DFT results

Calculations on the recoil ejection of Br from the surface of (111)-oriented Si slab terminated with one H per top atom and then given 2.6 Br-for-H substitutions per nm² (kick along the outward normal to the Br atom, which has 1 Br-Si bond to the surface and is outermost, 1.15 nm² cell at 0 K, one trajectory after a recoil of 4.817 eV) with r²SCAN molecular dynamics yield an atomic-sphere-projected spin magnetic moment of the bromine at 16.19 fs into the trajectory of 0.00 μB, an atomic-sphere-projected spin magnetic moment of the bromine at 33.79 fs into the trajectory of 0.00 μB, an atomic-sphere-projected spin magnetic moment of the bromine at 55.79 fs into the trajectory of 0.00 μB, an atomic-sphere-projected spin magnetic moment of the bromine at 82.19 fs into the trajectory of 0.00 μB and an atomic-sphere-projected spin magnetic moment of the bromine at 117.39 fs into the trajectory of 0.42 μB.
With HSE06-D3(BJ)//r²SCAN+rVV10, we obtain for HfCl4 adsorbed on a full inhibitor layer of butylphosphonic acid (bound by BuPO3H2 + OH* → PC4H10O3* + H2O; 3.4 per nm²), less one molecule per cell, on amorphous MoO3 with 4.1 OH per nm² (a model of molybdenum's native oxide) (1.46 nm² cell) (remark: not checked against measurements; includes a rearrangement of the surface; one patch of a glass that a learned potential made; the reference layer relaxed to a lower form) a non-dissociative adsorption energy (negative if bound) of -1.19 eV.
With r²SCAN+rVV10, we obtain for zincblende Al₀.₈₃Sc₀.₁₇N doped with O on 12.5% of anion sites and compensated by vacancies on 4.17% of cation sites (stress-free, one quasi-random Al38Sc8N42O6 cell) a V per cation of 21.73 Å3.
With G₀W₀@r²SCAN + r²SCAN relaxation energies, we obtain for the point defect Feᵢ in tetragonal hafnium oxide (remark: a lower state may be missing; less sure for a partly filled d or f shell; the host's gap may be too narrow; not converged with the cell's size; not checked against measurements) a (3+/2+) thermodynamic transition level above the valence band edge of 2.96 eV.
With r²SCAN+rVV10, we obtain for a free-standing (001) slab of tetragonal (P42/nmc) Hf₀.₅Zr₀.₅O₂ with 6 cation layers (indexed on a 3.6 × 3.6 × 5.2 Å cell, Hf and Zr in alternate planes, with 2 HF taken up on each face per 26 Å² cell) (remark: not checked against measurements; it may have no barrier to the lower form; only metastable) a mean bond length of F bound to 3 cations (inside the film) of 2.26 Å and a mean Bader charge of F bound to 3 cations (inside the film) of -0.81 e.
With ωB97M-V//ωB97X-D3(BJ), we obtain for the gas-phase dissociation Hf(OMe)4(OH2) → Hf(OMe)3(OH2) + OCH3 (remark: not checked against measurements) a ΔE_diss(0 K) of 5.15 eV.
Calculations on Ge in place of one Ni atom 3.8 Å below the Ni-terminated δ-Ni2Si(100) surface (axes b < a < c, Ge relaxes off the site) with rev-vdW-DF2 (remark: a host atom moved far off its site) yield a signed vertical distance of Ge above the clean slab's top atoms of -1.75 angstrom, an off-centre displacement of the germanium atom of 2.05 angstrom, a distance between Ge and the closest Ni atom of 2.31 angstrom, a distance between Ge and the closest Si atom of 2.49 angstrom, a net Bader charge of Ge of 0.15 e and a largest atomic displacement in the host lattice of 1.35 angstrom.
With rev-vdW-DF2, we obtain for AlH₃F adsorbed on the Al/Ir termination of IrAl(110) (remark: this method missed its lab check) a formation energy, ΔE_form, using solid Al, HF gas and H₂ gas as references of -4.16 eV.
Calculations on substitutional In on one Si site 3.0 Å below the Si-terminated NiSi₂(111) surface with BEEF-vdW on rescaled rev-vdW-DF2 geometries (remark: the same calculation in rev-vdW-DF2 missed its lab check on pure metals) yield an E_form(In_Si) with respect to InH₃(g) − 3/2 H₂(g) and solid Si of -1.11 eV and a seg. energy (ref. like site at depth 4.6 Å, negative favors this site) of -0.07 eV.
Calculations on the reaction O-H* + WCl5 → O-WCl4* + HCl at a full inhibitor layer of acetylacetone (enol) (bound by Hacac + OH* → C5H7O2* + H2O; 3.6 per nm²) on amorphous Al2O3 with 7.2 OH per nm² (1.11 nm² cell, gas at 10 Pa) with transition-state theory on HSE06-D3(BJ)//r²SCAN+rVV10 (remark: not checked against measurements; a surface atom is drawn up, over an unknown barrier; an unconfirmed saddle; one patch of a glass that a learned potential made; the slab has a lower form; with estimated vibrations) yield an Arrhenius Ea of the reaction from the adsorbed state at 400 °C of 1.55 eV, a decadic logarithm of the rate coefficient in s⁻¹ for reaction out of the adsorbed state at 400 °C of 0.5, a log10 of the reverse rate constant in s⁻¹ at 400 °C of 2.6 and a log10 of the reaction probability per impingement at T = 400 °C of -11.7.
With ωB97M-V with measured sublimation enthalpies, we obtain for the reaction IrH(CO)4(g) + 4 O3(g) → Ir(s) + 4 CO2(g) + 1/2 H2(g) + 4 O2(g) (remark: this method missed its lab check) a 298 K reaction enthalpy of -17.62 eV.
Calculations on the process RuBr₂(CO)₃(g) + e⁻ → RuBr(CO)₃(g) + Br⁺(g) + 2e⁻ with PBE0-D3(BJ)//ωB97X-D3(BJ) (remark: not checked against measurements) yield a thermodynamic threshold (T = 0 K) of 14.27 eV.